Computed values

hexagonal BaCuSb (space group P6̄m2) / GGA-PBEsol / incompressibility: 51 GPa